DFT results

crystal & symmetry & case & functional & IP [eV] \\
\hline
trigonal AlSiCN & P3m1 & (11-20) slab & DFT (r2SCAN) & 5.3 \\